Relaxed structures from a DFT study of N on O's site near the interface of Al2O3 on GaN(0001)

They can include metastable forms and reference structures, such as a clean host or a free molecule. Learned potentials proposed many of the starting structures, and made any amorphous part.

A periodic cell (Al52Ga75H4N76O78, charge +4, net moment 1 μB), relaxed in HSE06:
285
Lattice="11.4785 0 0 -0.4415 11.47 0 -0.3313 -0.3754 23.6772" pbc="T T T"
N 3.432 0.907 0.018
N 5.59 3.254 0.017
N 8.746 2.474 0.142
N 2.524 4.028 0.117
N 7.86 5.507 0.083
N 6.956 8.567 0.142
N 0.802 10.129 0.126
N 6.538 0.184 0.241
N 0.338 1.709 0.229
N 10.959 4.8 0.191
N 4.731 6.296 0.181
N 3.876 9.376 0.188
N 1.67 7.083 0.279
N 10.053 7.846 0.277
N 9.168 10.9 0.297
Ga 5.169 1.498 0.717
Ga 2.159 2.216 0.74
Ga 7.355 3.744 0.723
Ga 10.474 3.017 0.821
Ga 4.314 4.496 0.782
Ga 9.576 6.031 0.839
Ga 6.537 6.772 0.789
Ga 5.656 9.839 0.821
Ga 2.56 10.655 0.806
Ga 8.298 0.738 0.865
Ga 1.233 5.267 0.854
Ga 3.466 7.59 0.852
Ga 0.336 8.375 0.871
Ga 8.681 9.092 0.888
Ga 10.96 11.372 0.859
N 5.185 1.461 2.691
N 2.11 2.222 2.701
N 7.393 3.747 2.706
N 4.306 4.511 2.736
N 6.523 6.804 2.745
N 8.283 0.707 2.789
N 10.496 2.991 2.759
N 1.226 5.284 2.783
N 9.607 6.04 2.78
N 3.43 7.58 2.784
N 0.346 8.348 2.8
N 8.72 9.103 2.814
N 5.643 9.868 2.76
N 2.543 10.641 2.753
N 10.95 11.396 2.787
Ga 6.504 0.195 3.373
Ga 3.432 0.96 3.364
Ga 0.353 1.723 3.387
Ga 8.72 2.497 3.391
Ga 5.635 3.235 3.354
Ga 2.55 3.995 3.38
Ga 10.936 4.771 3.405
Ga 7.834 5.52 3.377
Ga 4.759 6.29 3.379
Ga 1.668 7.063 3.422
Ga 10.052 7.823 3.416
Ga 6.949 8.586 3.409
Ga 3.874 9.371 3.389
Ga 0.793 10.127 3.428
Ga 9.167 10.899 3.407
N 6.508 0.192 5.326
N 3.421 0.957 5.32
N 0.343 1.719 5.344
N 5.632 3.241 5.316
N 2.537 3.999 5.336
N 7.844 5.536 5.334
N 4.757 6.301 5.339
N 3.87 9.367 5.341
N 8.728 2.487 5.351
N 10.936 4.769 5.359
N 1.658 7.054 5.378
N 10.059 7.823 5.379
N 6.958 8.603 5.36
N 0.779 10.116 5.381
N 9.17 10.899 5.356
Ga 5.184 1.461 5.948
Ga 4.304 4.511 5.941
Ga 11.375 -0.06 5.97
Ga 8.27 0.697 5.958
Ga 2.106 2.222 5.978
Ga 10.495 2.988 5.98
Ga 7.391 3.758 5.953
Ga 1.22 5.261 5.987
Ga 9.605 6.03 5.971
Ga 6.527 6.812 5.958
Ga 3.432 7.581 5.953
Ga 0.345 8.329 6.001
Ga 8.731 9.113 5.961
Ga 5.631 9.887 5.967
Ga 2.555 10.647 5.958
N -0.098 -0.063 7.936
N 8.265 0.686 7.922
N 5.171 1.462 7.903
N 2.099 2.217 7.946
N 7.388 3.765 7.913
N 4.29 4.519 7.899
N 9.606 6.024 7.947
N 6.543 6.832 7.923
N 3.423 7.583 7.914
N 8.751 9.118 7.927
N 5.625 9.899 7.931
N 2.552 10.647 7.912
N 10.496 2.992 7.953
N 1.212 5.243 7.97
N 0.354 8.313 8.015
Ga 8.71 2.474 8.507
Ga 5.614 3.241 8.495
Ga 4.762 6.305 8.472
Ga 1.706 6.998 8.547
Ga 10.022 7.803 8.514
Ga 6.969 8.641 8.506
Ga 3.86 9.37 8.534
Ga 0.804 10.151 8.509
Ga 9.17 10.912 8.539
Ga 6.49 0.223 8.57
Ga 3.425 0.948 8.562
Ga 0.339 1.715 8.568
Ga 2.556 3.983 8.584
Ga 10.921 4.767 8.605
Ga 7.836 5.533 8.552
N 8.691 2.478 10.441
N 5.599 3.252 10.434
N 4.766 6.326 10.399
N 3.389 0.926 10.53
N 10.052 7.787 10.546
N 7.009 8.698 10.462
N 3.849 9.368 10.491
N 0.815 10.105 10.504
N 9.194 10.929 10.515
N 6.445 0.275 10.556
N 0.323 1.702 10.557
N 2.579 3.963 10.581
N 10.888 4.77 10.634
N 7.822 5.545 10.564
N 1.696 6.955 10.606
Ga 0.382 8.295 10.744
Ga 7.349 3.72 11.027
Ga 6.491 6.884 10.994
Ga -0.079 -0.098 11.131
Ga 10.416 2.94 11.082
Ga 4.367 4.565 11.051
Ga 3.488 7.582 11.093
Ga 8.791 9.166 11.055
Ga 5.622 9.933 11.066
Ga 8.247 0.718 11.152
Ga 5.085 1.557 11.188
Ga 2.093 2.177 11.18
Ga 9.553 6.036 11.222
Ga 2.564 10.625 11.182
Ga 1.214 5.14 11.261
H 8.327 0.709 12.707
O 7.208 3.279 12.848
O 6.565 7.404 12.762
O 4.871 4.814 12.864
O 3.894 7.513 12.893
O 5.365 9.972 12.908
O 4.541 2.105 13.006
O 10.218 2.76 12.975
O 1.172 4.503 13.045
O 9.221 9.016 13.011
O -0.227 10.984 12.975
O 1.769 1.884 13.082
O 2.595 10.823 13.093
N 0.895 7.701 13.231
O 9.153 6.349 13.295
Al 8.065 7.761 13.517
Al 8.598 2.722 13.791
Al 0.325 2.905 13.845
Al 5.587 3.374 13.766
Al 5.292 8.359 13.794
Al 4.161 6.057 13.875
Al 10.484 9.845 14.036
Al 4.166 10.769 13.962
Al 1.62 0.083 14.09
O 0.108 7.812 14.051
Al 3.093 2.388 14.306
O 8.485 1.292 14.847
Al 1.306 4.969 14.794
Al 9.308 5.473 14.826
O 2.701 6.02 14.814
O 7.078 8.615 14.807
O 0.094 1.297 14.926
O 11.013 4.568 14.891
O 5.361 0.486 15.015
O 4.166 3.69 14.995
O 5.199 6.888 14.99
O 4.271 9.356 15.022
O 8.74 3.87 15.093
O 0.544 10.077 15.209
O 2.871 0.846 15.279
O 6.51 2.951 15.29
O 1.606 3.203 15.261
O 9.355 10.367 15.274
Al 9.978 0.644 15.493
Al 6.847 1.174 15.649
O 7.539 5.91 15.719
Al 7.873 9.705 15.973
Al 6.511 7.3 16.118
Al 7.396 4.205 16.306
O 9.946 6.278 16.314
Al 4.356 0.84 16.55
O 0.987 5.799 16.486
Al 2.55 6.473 16.531
Al 0.719 1.98 16.625
O 7.138 11.104 16.605
Al 4.395 3.955 16.745
Al 11.03 4.913 16.699
O 2.376 8.241 16.734
Al 3.982 9.131 16.712
Al 0.893 9.343 16.813
O 10.412 1.191 17.044
O 7.945 8.29 17.024
O 6.026 1.406 17.256
O 3.781 2.404 17.308
Al 9.481 7.572 17.347
O 5.253 7.994 17.336
O 10.704 8.866 17.388
O -0.092 3.382 17.452
O 5.979 4.461 17.46
O 3.392 5.269 17.487
O 3.877 10.735 17.471
O 8.769 4 17.677
Al 9.69 2.476 18
Al 7.103 0.429 18.138
O 1.521 1.387 18.095
O 1.42 9.922 18.454
O 8.463 1.309 18.734
O 9.536 6.881 18.942
Al 3.368 2.362 19.027
Al 9.012 5.15 19.047
Al 5.037 7.689 19.098
Al 10.404 9.55 19.067
O 10.836 4.928 19.244
Al 1.572 0.063 19.268
O 2.146 3.682 19.32
Al 5.843 4.627 19.287
O 1.655 6.641 19.333
O 3.661 8.818 19.341
O 8.717 10.141 19.259
O 5.903 10.798 19.275
O -0.168 -0.29 19.41
Al 0.369 3.425 19.432
Al 2.939 5.328 19.39
Al 4.079 10.658 19.395
O 4.66 6.026 19.507
O 3.392 0.627 19.603
O 10.534 2.264 19.567
Al 1.843 8.455 19.601
Al 9.817 0.595 19.696
O 4.799 3.271 19.73
O 7.478 5.043 19.843
Al -0.201 6.603 19.779
O 6.495 8.122 19.905
O -0.01 8.386 19.869
Al 7.156 9.698 19.853
O 1.592 -0.222 21.192
O 0.544 3.659 21.321
O 3 5.171 21.305
O 3.932 10.608 21.316
O 9.285 0.637 21.413
O 6.737 2.138 21.38
O 1.931 8.69 21.416
O 10.728 6.26 21.481
O 3.395 2.307 21.582
O 8.997 3.88 21.594
O 5.759 4.785 21.613
O 7.329 9.731 21.607
Al 5.24 2.961 21.658
O 8.017 6.915 21.716
O 4.794 7.683 21.711
O 10.12 9.29 21.738
Al 3.175 0.486 21.752
Al 7.564 5.115 21.784
Al 8.344 2.15 21.944
Al 2.237 3.672 21.923
Al 6.628 8.08 21.89
Al 0.493 9.715 21.923
Al 10.626 4.502 22.027
Al 4.442 5.93 21.996
Al 3.589 9.003 22.017
Al 9.64 7.527 22.131
Al 8.812 10.486 22.164
H 6.239 -0.204 22.899
H -0.019 1.31 22.888
H 1.339 6.723 22.938

A periodic cell (Al52Ga75H4N76O78, charge +4, net moment 1 μB), relaxed in HSE06:
285
Lattice="11.4785 0 0 -0.4415 11.47 0 -0.3313 -0.3754 23.6772" pbc="T T T"
N 3.421 0.899 0.007
N 5.583 3.25 0.019
N 8.737 2.472 0.137
N 2.525 4.025 0.12
N 7.848 5.507 0.086
N 6.948 8.567 0.146
N 0.794 10.117 0.103
N 6.529 0.183 0.239
N 0.331 1.706 0.22
N 10.949 4.8 0.159
N 4.724 6.292 0.188
N 3.871 9.372 0.182
N 1.663 7.08 0.277
N 10.036 7.85 0.303
N 9.154 10.902 0.3
Ga 5.154 1.495 0.7
Ga 2.154 2.212 0.724
Ga 7.345 3.742 0.709
Ga 10.47 3.023 0.795
Ga 4.308 4.492 0.776
Ga 1.219 5.261 0.83
Ga 9.572 6.024 0.823
Ga 6.53 6.772 0.784
Ga 3.458 7.588 0.841
Ga 5.646 9.838 0.811
Ga 2.547 10.648 0.782
Ga 10.955 11.365 0.836
Ga 8.289 0.741 0.857
Ga 0.328 8.373 0.861
Ga 8.668 9.097 0.89
N 5.178 1.458 2.684
N 2.106 2.219 2.693
N 10.494 2.991 2.744
N 7.389 3.746 2.701
N 4.302 4.509 2.736
N 6.519 6.805 2.744
N 2.536 10.638 2.739
N 8.277 0.709 2.786
N 1.22 5.281 2.769
N 9.605 6.036 2.773
N 3.425 7.578 2.779
N 0.343 8.346 2.795
N 8.712 9.106 2.817
N 5.636 9.868 2.756
N 10.946 11.394 2.772
Ga 6.501 0.194 3.372
Ga 3.428 0.953 3.358
Ga 0.349 1.719 3.378
Ga 8.722 2.497 3.387
Ga 5.635 3.229 3.351
Ga 2.545 3.991 3.375
Ga 10.935 4.766 3.403
Ga 7.835 5.517 3.374
Ga 4.757 6.288 3.377
Ga 1.664 7.058 3.418
Ga 10.05 7.82 3.41
Ga 6.946 8.585 3.41
Ga 3.868 9.368 3.385
Ga 0.789 10.125 3.422
Ga 9.168 10.9 3.404
N 6.505 0.196 5.318
N 3.417 0.957 5.311
N 0.339 1.72 5.332
N 8.728 2.491 5.34
N 5.633 3.242 5.307
N 2.532 4.001 5.329
N 7.841 5.538 5.326
N 4.753 6.305 5.332
N 3.863 9.37 5.333
N 9.169 10.904 5.35
N 10.934 4.77 5.354
N 1.654 7.055 5.368
N 10.055 7.825 5.367
N 6.954 8.606 5.355
N 0.775 10.119 5.369
Ga 4.299 4.515 5.942
Ga 11.373 -0.055 5.979
Ga 8.267 0.704 5.964
Ga 5.176 1.466 5.954
Ga 2.098 2.224 5.981
Ga 10.494 2.992 5.989
Ga 7.39 3.763 5.959
Ga 1.214 5.268 5.999
Ga 9.601 6.037 5.978
Ga 6.521 6.816 5.964
Ga 3.423 7.586 5.958
Ga 0.337 8.335 6.004
Ga 8.729 9.118 5.966
Ga 5.622 9.893 5.97
Ga 2.544 10.651 5.966
N -0.093 -0.058 7.932
N 8.267 0.695 7.915
N 5.168 1.467 7.896
N 2.096 2.22 7.936
N 10.502 2.993 7.949
N 7.394 3.769 7.906
N 4.296 4.521 7.886
N 9.603 6.032 7.94
N 6.539 6.835 7.914
N 3.418 7.589 7.909
N 8.751 9.123 7.919
N 5.62 9.906 7.919
N 2.545 10.652 7.91
N 1.211 5.254 7.973
N 0.347 8.32 7.994
Ga 8.717 2.479 8.522
Ga 5.623 3.243 8.504
Ga 4.759 6.309 8.475
Ga 10.023 7.809 8.534
Ga 6.967 8.648 8.507
Ga 3.857 9.377 8.541
Ga 0.798 10.146 8.531
Ga 9.174 10.919 8.546
Ga 6.492 0.228 8.575
Ga 3.423 0.952 8.575
Ga 0.342 1.714 8.592
Ga 2.562 3.983 8.579
Ga 10.912 4.771 8.615
Ga 7.837 5.539 8.564
Ga 1.696 7.018 8.56
N 8.707 2.487 10.447
N 5.62 3.255 10.43
N 4.758 6.329 10.392
N 6.998 8.707 10.444
N 6.454 0.28 10.541
N 3.393 0.936 10.527
N 10.042 7.794 10.546
N 3.844 9.38 10.485
N 0.81 10.096 10.513
N 9.2 10.944 10.5
N 0.335 1.701 10.57
N 2.593 3.969 10.552
N 10.878 4.779 10.624
N 7.818 5.556 10.558
N 1.692 6.984 10.609
Ga 0.362 8.293 10.817
Ga 7.366 3.728 11.049
Ga 6.482 6.894 10.992
Ga 10.432 2.943 11.119
Ga 4.379 4.561 11.053
Ga 3.487 7.595 11.097
Ga 8.774 9.189 11.061
Ga 5.618 9.943 11.068
Ga -0.078 -0.1 11.17
Ga 8.254 0.725 11.155
Ga 5.096 1.558 11.2
Ga 2.107 2.193 11.206
Ga 1.22 5.162 11.197
Ga 2.558 10.636 11.199
Ga 9.543 6.047 11.254
H 8.325 0.704 12.703
O 6.524 7.436 12.748
O 7.275 3.308 12.869
O 4.922 4.797 12.853
O 3.898 7.513 12.881
O 5.342 10 12.897
O 4.608 2.076 12.989
O 10.269 2.783 13.004
O 1.233 4.559 12.962
O 9.12 9.083 12.953
O -0.212 10.932 12.987
O 1.803 1.974 13.09
O 2.584 10.857 13.081
O 9.05 6.327 13.277
Al 8.035 7.797 13.48
N 0.381 7.258 13.638
Al 8.648 2.724 13.836
Al 5.623 3.342 13.769
Al 4.221 6.055 13.845
Al 5.264 8.395 13.794
Al 0.398 3.028 13.889
Al 10.539 9.739 14.04
Al 4.147 10.825 13.961
Al 1.611 0.086 14.147
O -0.385 7.973 14.286
Al 3.045 2.439 14.385
Al 1.108 5.553 14.423
O 11.036 4.659 14.738
O 8.546 1.248 14.829
Al 9.205 5.476 14.836
O 2.766 5.984 14.764
O 7.085 8.613 14.81
O 0.166 1.253 14.901
O 5.429 0.472 15.016
O 4.212 3.671 14.995
O 5.196 6.917 14.991
O 4.264 9.389 15.007
O 8.826 3.827 15.184
O 2.96 0.841 15.258
O 6.58 2.918 15.27
O 1.576 3.18 15.347
O 0.631 10.15 15.267
O 9.421 10.326 15.286
Al 10.065 0.614 15.458
Al 6.914 1.142 15.637
O 7.5 5.853 15.678
Al 7.929 9.675 15.967
Al 6.533 7.291 16.099
Al 7.397 4.158 16.342
O 0.911 6.089 16.278
O 9.879 6.125 16.383
Al 4.414 0.845 16.53
Al -0.306 4.919 16.504
Al 2.567 6.471 16.451
Al 0.734 2.051 16.626
O 7.172 11.061 16.607
Al 4.349 3.967 16.739
Al 4.021 9.142 16.697
O 2.448 8.235 16.751
Al 0.946 9.314 16.788
O 10.448 1.298 16.983
O 8.007 8.233 16.992
O 6.078 1.404 17.243
O 3.805 2.394 17.305
Al 9.542 7.514 17.333
O 5.297 8.009 17.333
O 5.935 4.468 17.444
O 10.757 8.808 17.387
O -0.085 3.509 17.491
O 3.304 5.256 17.472
O 3.91 10.742 17.476
O 8.661 3.937 17.762
Al 9.667 2.483 18.004
Al 7.121 0.392 18.123
O 1.53 1.454 18.138
O 1.436 9.909 18.453
O 8.489 1.252 18.718
O 9.581 6.856 18.949
Al 3.32 2.35 18.999
Al 10.42 9.53 19.03
Al 8.999 5.127 19.061
Al 5.042 7.681 19.079
Al 1.573 0.059 19.247
O -0.167 -0.299 19.35
Al 5.823 4.619 19.264
O 1.606 6.632 19.336
O 8.733 10.098 19.272
O 5.914 10.78 19.276
O 2.132 3.694 19.352
Al 2.908 5.338 19.383
O 3.671 8.807 19.357
Al 4.086 10.651 19.384
Al 0.352 3.418 19.459
O 10.753 4.869 19.511
O 4.634 6.021 19.485
O 3.388 0.617 19.613
O 10.537 2.236 19.552
Al 1.844 8.449 19.593
Al 9.829 0.577 19.693
O 4.778 3.264 19.729
Al -0.226 6.603 19.829
Al 7.163 9.677 19.849
O 7.444 5.074 19.85
O 6.491 8.103 19.915
O -0.011 8.416 19.928
O 1.576 -0.246 21.175
O 2.982 5.179 21.314
O 3.937 10.604 21.318
O 9.284 0.632 21.411
O 6.721 2.12 21.384
O 0.546 3.589 21.366
O 1.944 8.667 21.416
O 3.395 2.296 21.596
Al 5.223 2.951 21.626
O 8.966 3.876 21.604
O 5.74 4.774 21.626
O 10.758 6.31 21.558
O 7.312 9.727 21.61
Al 3.164 0.473 21.72
O 8.013 6.912 21.733
O 4.796 7.669 21.725
Al 7.544 5.114 21.772
O 10.092 9.288 21.77
Al 8.333 2.147 21.931
Al 2.238 3.66 21.916
Al 6.621 8.072 21.881
Al 0.476 9.673 21.876
Al 10.619 4.508 21.962
Al 4.43 5.922 21.997
Al 3.593 8.995 22.001
Al 9.625 7.538 22.156
Al 8.794 10.484 22.161
H 6.23 -0.206 22.896
H -0.019 1.314 22.878
H 1.326 6.723 22.936
